Y₂OS [P4/nmm] / DFT (r2SCAN) / S quadrupolar coupling magnitude: 2.16 MHz / highest NQR transition frequency for S: 1.08 MHz
SrRhCu2 [R-3m] / DFT (r2SCAN) / n(Rh 4d) per atom summed over filled states: 8.8 / DOS-weighted average of E − E_F over occupied Rh 4d states: -2.02 eV / n(Cu 3d) per atom summed over filled states: 9.8 / DOS-weighted average of E − E_F over occupied Cu 3d states: -2.99 eV
LaRh₂GaGe [I4mm] / DFT (r2SCAN) / N_4p(E_F) of Ge in states/(eV·Ge atom): 0.32
rubidium barium phosphate [Pnma] / r2SCAN shifted to the HSE06 gap / lowest photon energy with direct absorption coefficient α_dir ≥ 1 μm⁻¹: 7.34 eV / computed E_onset − E_g: 0.38 eV / lowest photon energy with direct absorption coefficient α_dir ≥ 10 μm⁻¹: 7.95 eV / α_direct at λ = 589 nm: 0.00 per μm / photovoltaic efficiency limit of a 0.5 μm film from direct optical transitions: 0.0 %